{"formula": "AuSb₂Te₄", "sg": "P3m1", "xc": "OFR2", "density of states within about 0.2 eV of the Fermi energy [states/eV per atom]": 0.498}
{"formula": "NbSe₄Sn₂Te₂", "sg": "P3m1", "xc": "HSE06+D3(BJ)", "density of states within about 0.2 eV of the Fermi energy [states/eV per atom]": 0.278}
{"formula": "Co₂FeNi", "sg": "I4̄m2", "case": "biaxially strained by +0.8% in the (001) plane", "xc": "r2SCAN meta-GGA", "density of states within about 0.2 eV of the Fermi energy [states/eV per atom]": 0.698, "Fermi-surface average of vF [10⁵ m/s]": 3.975, "spin polarisation of the electronic states near the Fermi level [%]": -62.37, "maximum local spin moment [Bohr magnetons]": 2.958, "local orbital moment on the most magnetic species [Bohr magnetons]": 0.053, "energy difference ΔE with respect to the unstrained lattice [meV atom⁻¹]": 0.473}
{"formula": "Sc2FeAl4Ga2", "sg": "I4/mmm", "xc": "r2SCAN meta-GGA", "density of states within about 0.2 eV of the Fermi energy [states/eV per atom]": 0.470, "modulus of rigidity (Hill average) [GPa]": 55.54, "E_VRH [GPa]": 139.4, "elastic constant C11 [GPa]": 174.1, "elastic constant C12 [GPa]": 52.86, "elastic constant C13 [GPa]": 52.91}